Computed values

pristine TiN(100), MoO2Cl2 adsorbed on a full inhibitor layer of octylphosphonic acid (bound by OctPO3H2 → PC8H18O3* + ½ H2; 5.0 per nm²), 1.78 nm² of surface per supercell
functional: optB88-vdW//r2SCAN+rVV10
remark: not checked against measurements
molecular adsorption energy, E(surface + molecule) − E(surface) − E(molecule): -0.51 eV

O-Ru(cymene)(chd·H)*-decorated amorphous SiO2 (4.1 OH per nm²), made by O-H* + Ru(cymene)(chd) → O-Ru(cymene)(chd·H)*, reaction Ru(cymene)(chd·H)* + H2 → RuH(cymene)* + chd·H2, 1.45 nm² of surface per supercell
functional: r2SCAN+rVV10
remark: not checked against measurements; a structure isn't fully relaxed; one patch of a glass that a learned potential made; the precursor's own reaction is doubtful; the slab has a lower form
reaction energy from the separated reactants to the adsorbed products: 0.91 eV
ΔEr for non-interacting reactants going to non-interacting products: 0.99 eV
product desorption energy: 0.08 eV